LAK with a full core hole on r2SCAN geometries predicts that an O atom (neighbours Ga at 1.85 Å (which has 4 O), Zn at 1.99 Å (4 O), Zn at 2.00 Å (4 O), In at 2.44 Å (5 O); 1.94 Å from the defect) at an O vacancy (charge +2; the missing O was bonded to 1 In and 2 Zn; nearest metals Zn at 2.0 Å, In at 2.2 Å, Zn at 2.4 Å, Ga at 2.7 Å and Ga at 2.7 Å) in amorphous InGaZnO4 (1 eV broadening, energy scale calibrated to ZnO's measured peak) (remark: such values missed their lab check; a learned potential made the glass) has an onset of the O K-edge absorption (where the cross-section reaches 0.25 Mb) of 532.15 eV, a centroid of the O K-edge absorption (over 528 to 548 eV) of 538.37 eV, a peak energy of the O K-edge absorption (1st of 2 peaks) of 535.0 eV and a peak energy of the O K-edge absorption (2nd of 2 peaks) of 540.9 eV.